- ring-closed C(C(CH2)2)CH(O)CHC(CH)CHCH adsorbed on ruthenium (0001): rev-vdW-DF2 net QTAIM charge on the adsorbate -1.38 e, change in work function due to adsorption of one adsorbate per 1.59 nm² -0.67 eV, harmonic ν_max of the adsorbate 3086 cm⁻¹
- H2O2 on Mo(110) with one threefold-hollow O per two surface Mo atoms in a (2×1) arrangement, intact molecule, surface coverage 0.89 nm^-2: r2SCAN+rVV10 (remark: at best metastable, as a reacted form is lower in r2SCAN+rVV10) net atoms-in-molecules (Bader) charge on the adsorbate 0.03 e, ΔΦ -0.55 eV